Calculated properties

## rhombohedral KTlBr₂ (R3̄m)
DFT (LDA) results
Debye temperature from elastic constants: 136.6 K

## FeB-type HfSi (Pnma)
DFT (r2SCAN) results
Debye temperature from elastic constants: 412.3 K

## cubic PuGa₃ (Pm3̄m)
PET-OMat-S (machine-learned potential) results
Debye temperature from elastic constants: 250.0 K

## orthorhombic MnNi₃Te₂Se₂ (Cmm2)
DFT (r2SCAN) results
Debye temperature from elastic constants: 240.4 K

## orthorhombic Sc₂AlSb (Cmcm)
DFT (r2SCAN) results
Debye temperature from elastic constants: 338.6 K

## orthorhombic Al₅N₃PAs (Imm2)
PET-MAD-S 1.6 (machine-learned potential) results
Debye temperature from elastic constants: 611.8 K

## rhombohedral LaTlS₂ (R3̄m)
DFT (r2SCAN) results
Debye temperature from elastic constants: 213.1 K

## orthorhombic KBa₂BiO₅ (Immm)
SG4 results
Debye temperature from elastic constants: 263.5 K

## 2H-SiC (P63mc)
DFT (LDA) results
Debye temperature from elastic constants: 1175 K
experiment: SiC (3C, F-43m): Debye temperature = 1200 K (quoted as acoustic-phonon Debye temperature, approximate)

## Mo4Co2NiRu (Pmm2)
DFT-PBEsol results
Debye temperature from elastic constants: 442.1 K

## monoclinic Hf₄Pt₃Pd (Pm)
DFT (r2SCAN) results
Debye temperature from elastic constants: 242.9 K

## orthorhombic CaIrIn (Pnma)
DFT (r2SCAN) results
Debye temperature from elastic constants: 220.7 K

## monoclinic YbHOSe (P2₁/m)
DFT-PBEsol results
Debye temperature from elastic constants: 269.6 K

## orthorhombic AgZn₅ (Cmmm)
PET-OMAD-S (machine-learned potential) results
Debye temperature from elastic constants: 179.3 K

## trigonal Mg₂Hg₃ZnS₆ (P3m1)
DFT-PBEsol results
Debye temperature from elastic constants: 211.7 K

## cubic MnPtSn (F4̄3m), lattice parameters set to UPtSn values
DFT-PBEsol results
Debye temperature from elastic constants: 186.5 K